Calculated properties

[PBEsol] TaRhCo2 (space group P4/mmm, #123): volume = 13 Å3/atom
[PET-MAD-S 1.6 (machine-learned potential)] ordered AlAs0.5Sb0.5 (space group P3m1, #156): elastic constant C44 = 27.39 GPa
[optB86b-vdW] CoPt2Si6 (space group Immm, #71), at the lattice parameters of CoNi2Si6: D(E) averaged from about 0.2 eV below to about 0.2 eV above E_F = 0.141 states/eV per atom
[PBE] Hf9WFe3P (space group P63/mmc, #194): lattice constant a = 8.455 Å, cell parameter along the c axis = 8.355 Å